BiZrNbO6 (space group P-31c) | r2SCAN shifted to the HSE06 gap + spin-orbit coupling | refractive index n (λ → ∞) 2.33 | high-frequency dielectric constant 5.44 | refractive index at 589 nm 2.45 | optical birefringence (λ → ∞) 0.068 | optical anisotropy Δn (589 nm) 0.061 | Abbe number 15
LiCeSn2Br8 (space group P2/m) | r2SCAN+U shifted to the HSE06 gap | refractive index n (λ → ∞) 1.99 | high-frequency dielectric constant 3.95 | refractive index at 589 nm 2.06 | optical birefringence (λ → ∞) 0.010 | optical anisotropy Δn (589 nm) 0.014 | Abbe number 19
Rb2Pa(BO3)2 (space group R-3m) | r2SCAN shifted to the HSE06 gap | refractive index n (λ → ∞) 1.70 | high-frequency dielectric constant 2.89 | refractive index at 589 nm 1.72 | optical birefringence (λ → ∞) 0.068 | optical anisotropy Δn (589 nm) 0.071 | Abbe number 43
TlH2Br3 (space group C2/c) | r2SCAN shifted to the HSE06 gap + spin-orbit coupling | refractive index n (λ → ∞) 2.04 | high-frequency dielectric constant 4.16 | refractive index at 589 nm 2.12 | optical birefringence (λ → ∞) 0.276 | optical anisotropy Δn (589 nm) 0.308 | Abbe number 19
Ho2CrO6 (space group C2/c) | r2SCAN shifted to the HSE06 gap | refractive index n (λ → ∞) 2.25 | high-frequency dielectric constant 5.06 | refractive index at 589 nm 2.36 | optical birefringence (λ → ∞) 0.054 | optical anisotropy Δn (589 nm) 0.096 | Abbe number 13
AuF3 (gold trifluoride) (space group R-3c) | r2SCAN shifted to the HSE06 gap | refractive index n (λ → ∞) 3.39 | high-frequency dielectric constant 11.5 | refractive index at 589 nm 6.22 | optical birefringence (λ → ∞) 0.066 | optical anisotropy Δn (589 nm) 0.143 | E_onset (direct absorption, α = 1/μm) 2.28 eV
C6H14Cl2N8Sn (space group P2_1/c) | r2SCAN+rVV10 shifted to the HSE06 gap | refractive index n (λ → ∞) 1.70 | high-frequency dielectric constant 2.90 | refractive index at 589 nm 1.73 | optical birefringence (λ → ∞) 0.089 | optical anisotropy Δn (589 nm) 0.094 | Abbe number 41
Ra2MgPuO6 (space group Fm-3m) | r2SCAN shifted to the HSE06 gap | refractive index n (λ → ∞) 2.07 | high-frequency dielectric constant 4.29 | refractive index at 589 nm 2.14 | E_onset (direct absorption, α = 1/μm) 2.81 eV | calculated absorption onset relative to the band gap 0.10 eV | E_onset (direct absorption, α = 10/μm) 3.93 eV
NaCdZn2F7 (space group Imma) | r2SCAN shifted to the HSE06 gap | refractive index n (λ → ∞) 1.49 | high-frequency dielectric constant 2.21 | refractive index at 589 nm 1.50 | optical birefringence (λ → ∞) 0.004 | optical anisotropy Δn (589 nm) 0.004 | Abbe number 78
GeSCl2 (space group Pnna) | r2SCAN+rVV10 shifted to the HSE06 gap | refractive index n (λ → ∞) 1.91 | high-frequency dielectric constant 3.63 | refractive index at 589 nm 1.95 | optical birefringence (λ → ∞) 0.042 | optical anisotropy Δn (589 nm) 0.046 | Abbe number 28
Hg3NpSe2Cl6 (space group C2/m) | r2SCAN+rVV10 shifted to the HSE06 gap | refractive index n (λ → ∞) 2.15 | high-frequency dielectric constant 4.62 | refractive index at 589 nm 2.25 | optical birefringence (λ → ∞) 0.302 | optical anisotropy Δn (589 nm) 0.358 | Abbe number 16
KZr2(PO4)3 (space group R-3c) | r2SCAN shifted to the HSE06 gap | refractive index n (λ → ∞) 1.65 | high-frequency dielectric constant 2.72 | refractive index at 589 nm 1.67 | optical birefringence (λ → ∞) 0.019 | optical anisotropy Δn (589 nm) 0.020 | Abbe number 49 [expt.: refractive index = 1.682 (at 589 nm, greatest principal value)]
Tl3Np2TiS6 (space group C2/m) | r2SCAN shifted to the HSE06 gap | refractive index n (λ → ∞) 2.93 | high-frequency dielectric constant 8.56 | refractive index at 589 nm 2.31 | optical birefringence (λ → ∞) 0.500 | optical anisotropy Δn (589 nm) 1.574 | E_onset (direct absorption, α = 1/μm) 1.53 eV
ordered Cs0.25Rb0.25Na0.5Br (space group P2/m) | r2SCAN+rVV10 shifted to the HSE06 gap | refractive index n (λ → ∞) 1.66 | high-frequency dielectric constant 2.77 | refractive index at 589 nm 1.69 | optical birefringence (λ → ∞) 0.012 | optical anisotropy Δn (589 nm) 0.014 | Abbe number 36
KCaCl3 (space group Cmcm) | r2SCAN+rVV10 shifted to the HSE06 gap | refractive index n (λ → ∞) 1.64 | high-frequency dielectric constant 2.70 | refractive index at 589 nm 1.66 | optical birefringence (λ → ∞) 0.008 | optical anisotropy Δn (589 nm) 0.009 | Abbe number 50 [expt.: KCaCl3 (chlorocalcite, Pnma): refractive index = 1.568 (at 589 nm, mean index, very low birefringence), size of the birefringence = 0.01 (at 589 nm)]
CaHfF6 (space group Fm-3m) | r2SCAN shifted to the HSE06 gap | refractive index n (λ → ∞) 1.38 | high-frequency dielectric constant 1.89 | refractive index at 589 nm 1.38 | Abbe number 88 | E_onset (direct absorption, α = 1/μm) 9.93 eV | calculated absorption onset relative to the band gap 0.41 eV